MgTa2N4 (space group P212121) by r²SCAN => cell volume per atom 12.2 Å3/atom
Ni4Bi2S (space group P-1, no. 2) by r2SCAN+rVV10 => cell volume per atom 17.2 Å3/atom
MnCuAl (space group Imma, no. 74) by r²SCAN => cell volume per atom 13.8 Å3/atom
BiInWSe5 (space group P-3, no. 147) by r2SCAN+rVV10 => cell volume per atom 25.5 Å3/atom